According to r2SCAN, the (Sn(Ga)–v(As)) defect complex in GaAs (charge +2) (remark: such values missed their lab check, which had only other elements; one k-point can split like atoms by about 0.3 eV) has a mean initial-state Ga 2p binding energy shift of 2 atoms at 3.2 Å from the defect centre, relative to the pristine crystal of 1.03 eV and an initial-state ΔBE(Ga 2p) vs. defect-free crystal (single atom at r = 3.3 Å from defect center) of 1.08 eV.